Computed values

hybrid DFT (HSE06) predicts that BaPdAlGa (R3m) (on the lattice of BaPdZnGa) has a calculated electronic band gap of 0.00 eV.
DFT (r2SCAN) predicts that MoTiGe4 (No. 12) has a mean Ti-site bond distance (CN = 10) of 2.753 Å.
PBEsol+DMFT gives Ni2RhMgC (No. 123) (lattice parameters set to MgCoNi2C values) a max. long-lived d moment (PM state) of 0.065 Bohr magnetons, an instantaneous d-shell moment (maximum over sites) of 1.166 Bohr magnetons and a quasiparticle mass enhancement of 1.193.
DFT (PBEsol) gives Ga2InCo2Mn (No. 139) a ΔE_mix vs. P4/mmm MnCo2Ga3 and P4/mmm MnCo2In3 of 33.64 meV atom⁻¹, an isotropic Poisson ratio (VRH) of 0.296, a polycrystalline longitudinal elastic wave velocity v_l of 5.120 km/s, a transverse elastic wave velocity in the polycrystal of 2.755 km/s and a Debye temperature from elastic constants of 388.7 K.
DFT (PBEsol) gives In3GaAs3Bi (No. 160) a formation energy from the elements of -0.13 eV/atom.
rVV10 gives 1T-platinum disulfide (-1.5% equibiaxial strain in (10-10)) a calculated electronic band gap of 0.20 eV. Experimentally, unstrained PtS2 (P-3m1) has a band gap of 0.95 eV.
r²SCAN+rVV10 predicts that GeSbSe3 (R-3) has a formation energy from the elements of -0.28 eV/atom.
DFT (LDA) gives Ti2HfS5Se (No. 156) (lattice parameters set to HfZr2S5Se values) (remark: doubtful: the gap is so narrow that the bands may be crossed or inverted) a calculated electronic band gap of 0.05 eV.
DFT (PBEsol) predicts that LaLiTe2 (No. 166) (remark: without LO-TO splitting) has a top zone-centre optical mode of 202 cm⁻¹.
modified Tersoff (force field) predicts that hexagonal diamond silicon (No. 194) (+0.5% uniaxial strain parallel to [0001]) has a lowest ω_opt(Γ) (< 0 if imaginary) of 185.6 cm⁻¹.
hybrid DFT (HSE06) predicts that BiAlGaSb (No. 9) ([001]–[010] shear strain: +4.5%) has a calculated electronic band gap of 0.28 eV.
DFT (r2SCAN) predicts that Sc2O (No. 164) has a lowest ω_opt(Γ) (< 0 if imaginary) of 186.7 cm⁻¹.